Computed values

According to r²SCAN+rVV10, the band of the O-H stretch of hydrogen-bonded OH2 bonded to La (one mode per cell) at the reacting site after the step La-O-H* + Hf(NMe2)4 → La-O-Hf(NMe2)3* + HNMe2 (earlier: LaCp3 binds at O-H and loses Cp as CpH, then H2O replaces the grafted group's Cp with OH, releasing CpH (twice)) on alpha-cristobalite SiO2 (101) surface carrying 4.9 × 10¹⁴ single silanols/cm² (1.6 nm² supercell) (remark: not checked against measurements; other bonds also changed, which the equation doesn't show; the product may have lower forms) has an out-of-plane IR intensity per cell of 310 km/mol.